formula, space group, method, result
Y₂CaSe₃, No. 164, DFT-r2SCAN, stiffness matrix element C11 113 GPa; stiffness matrix element C12 46.0 GPa; stiffness matrix element C13 50.5 GPa; stiffness matrix element C33 109 GPa; stiffness matrix element C44 56.1 GPa; stiffness matrix element C14 24.5 GPa
tin monosulfide (SnS), No. 83, r2SCAN + SOC, spin splitting of the valence band 0.00 meV; valence-band spin-splitting strength α_v 0.00 eV Å; conduction-band spin splitting 0.00 meV; spin-splitting parameter α of the conduction band 0.00 eV Å
InScMgI₆, No. 149, r2SCAN+rVV10, Sc quadrupolar coupling magnitude 0.315 MHz; position of the highest-frequency peak in the scandium NQR spectrum 0.068 MHz; electric field gradient V_zz at In -0.90 ×10²¹ V/m²; EFG asymmetry parameter η at the In site 0.00; In quadrupolar coupling magnitude 16.8 MHz; position of the highest-frequency peak in the indium NQR spectrum 2.81 MHz
Pt₂PdLa₄, No. 12, DFT-r2SCAN, average QTAIM atomic volume of La 28.6 Å^3; average QTAIM atomic volume of Pd 30.3 Å^3; average QTAIM atomic volume of Pt 32.8 Å^3
UBa₂Na₂O₂S₄, No. 2, DFT-r2SCAN, bulk elastic modulus 43 GPa
Ti4CuGa5, P4/m, DFT-r2SCAN, Ti 3d orbital occupancy per atom 3.0; occupied Ti 3d band center relative to the Fermi level -1.53 eV; Cu 3d orbital occupancy per atom 9.7; occupied Cu 3d band center relative to the Fermi level -3.22 eV; Ga 4s orbital occupancy per atom 1.1; occupied Ga 4s band center relative to the Fermi level -6.88 eV
Cu₂AsSe₄, No. 111, DFT-r2SCAN, mean Bader effective charge Q_B of Cu 0.46 e; mean Bader effective charge Q_B of As 0.60 e; mean Bader effective charge Q_B of Se -0.38 e
Zn₂Ni₉Fe, No. 123, DFT-r2SCAN, nearest-neighbour Fe–Ni distance 2.47 Å; Ni–Ni nearest-neighbor distance 2.47 Å; nearest-neighbour Ni–Zn distance 2.49 Å